compound, symmetry, system, method, remark, result
ordered Mg₀.₄Hg₀.₄Zn₀.₂S, R3m, ε_biax = -0.75% in the (112̄0) plane, r²SCAN+rVV10, -, theoretical band-gap energy 0.89 eV
F₃O₃Rb₃W, R3, [11̄00]–[112̄0] shear strain: +3%, r²SCAN+D3(BJ), -, direction-averaged optical dielectric constant 2.410; static refractive index n(0) averaged over directions 1.552
RbLiBr2, Immm, -, vdW-DF2, doubtful, reciprocal of the direction-averaged inverse hole effective mass 1.276 mₑ
HfTi3O8, P2/m, -, r²SCAN+D3(BJ), -, theoretical Eg (direct) 2.418 eV
AlGaSTe₂, Cc, -, PBEsol, -, theoretical band-gap energy 1.61 eV
BrCl₂Cs₂IPb, Imm2, -, r2SCAN, -, reciprocal of the direction-averaged inverse hole effective mass 0.388 mₑ; maximum phonon frequency at Γ (simulation cell) 172.8 cm-1
BeCd₃S₄, P4̄3m, ε_biax = +0.5% in the (001) plane, BLYP+D3(BJ), -, volume 21.9 A^3/atom
C₃HfNbTa, P3̄m1, -, BLYP, -, D(E) averaged from about 0.4 eV below to about 0.4 eV above EF 0.328 states/eV per atom
Pb6ZnSTe6, R3m, -, MACE-MPA-0 (machine-learned potential), -, volume 32.7 A^3/atom
GeNiRuSiSr, C222₁, -, LDA, -, theoretical band-gap energy 0.00 eV
ordered Sc₀.₅Al₀.₅YN₂, R3̄m, -, PET-MAD-S 1.6 (machine-learned potential), -, wavenumber of the lowest-lying optical phonon at the Brillouin zone centre (negative if imaginary) 107.4 cm-1
CaF₆Sn, P312, under 8 GPa pressure, DD-RSH-CAM, -, theoretical band-gap energy 12.52 eV